{"formula": "YLuV₂Se₈", "sg": "I-4", "xc": "SevenNet-l3i5 (machine-learned potential)", "highest Γ-point phonon frequency of the simulation cell [1/cm]": 329.2}
{"formula": "lithium zinc phosphide", "sg": "Cmc2₁", "xc": "MACE-MPA-0+D3(BJ) (machine-learned potential)", "highest Γ-point phonon frequency of the simulation cell [1/cm]": 361.9}